Computed values

When HBr on an initially clean, non-crystalline Al₂O₃ surface (coverage 0.90 per nm², reacted: split into Br (on Al) and H (on O), 1 Br-H bond opened) is calculated with ωB97M-V//r²SCAN+rVV10 (remark: not checked against measurements; one small patch, and a learned potential made the glass; other products may be lower), the reactive adsorption energy from the gas (negative if exothermic) is -2.35 eV.

When CF2 adsorbed on bare amorphous HfO2 (coverage 0.84 per nm², reacted: split into CF (on Hf and O) and F (on Hf), 1 C-F bond opened) is calculated with HSE06-D3//r²SCAN+rVV10 (remark: not checked against measurements; one small patch, and a learned potential made the glass; other products may be lower), the reactive adsorption energy from the gas (negative if exothermic) is -4.02 eV.

When AlMe2(OiPr) adsorbed on Ge(100)-(2×1), with one Cl on each dimer atom (coverage 0.78 per nm², reacted: AlC5H13OCl (with Cl from the surface, on Ge)) is calculated with rev-vdW-DF2//r²SCAN+rVV10 (remark: not checked against measurements; counts from the monomer, though the vapour can be largely dimers; other products may be lower), the reactive adsorption energy from the gas (negative if exothermic) is -0.75 eV.

We ran vdW-DF2 on GeH₄ adsorbed on the W(110)(2×1)-O surface with O in threefold hollows at 1/2 ML (coverage 0.88 per nm², reacted: split into GeH3 (on W) and H (on W), 1 Ge-H bond opened) (remark: not checked against measurements; other products may be lower) and found that its reactive adsorption energy from the gas (negative if exothermic) is -0.70 eV.

We ran r²SCAN+rVV10 on hexafluorobutadiene adsorbed on bare TiN(111), ending in Ti (coverage 1.08 per nm², reacted: split into 5 × F (on Ti) and C4F (on Ti), 5 C-F bonds opened) (remark: this method missed its lab check; the slab's magnetism is unchecked; the slab's magnetism is probably much exaggerated; other products may be lower) and found that its reactive adsorption energy from the gas (negative if exothermic) is -20.58 eV.

We ran HSE06-D3//r²SCAN+rVV10 on RuO₄/GaN(10-10), clean surface (coverage 1.01 per nm², reacted: split into RuO3 (on Ga and N) and O (on Ga), 1 Ru-O bond opened) (remark: not checked against measurements; other products may be lower) and found that its reactive adsorption energy from the gas (negative if exothermic) is -2.73 eV.

When HCOOH on the clean wurtzite ZnO(10-10) surface (coverage 0.75 per nm², reacted: split into CHO2 (on Zn) and H (on O), 1 O-H bond opened) is calculated with ωB97M-V//r²SCAN+rVV10 (remark: other products may be lower), the reactive adsorption energy from the gas (negative if exothermic) is -2.42 eV.

We ran r²SCAN+rVV10 on ClF₃ adsorbed on hydroxylated bixbyite In₂O₃(111) with 3.4 × 10¹⁴ bridging OH per cm² (coverage 0.56 per nm², reacted: split into OFCl (with O from the surface, unbound) and 2 × F (on In), 2 Cl-F bonds opened) (remark: not checked against measurements; other products may be lower) and found that its reactive adsorption energy from the gas (negative if exothermic) is -3.05 eV.

When Si2H6 adsorbed on Si0.5Ge0.5(100), with OH on each dimer's Si and H on its Ge, on alternate sides of the row (coverage 0.82 per nm², reacted: split into SiH3 (on Si) and SiOH4 (with OH from the surface, unbound), 1 Si-Si bond opened) is calculated with HSE06-D3//r²SCAN+rVV10 (remark: not checked against measurements; one random arrangement of the alloy; other products may be lower), the reactive adsorption energy from the gas (negative if exothermic) is -0.98 eV.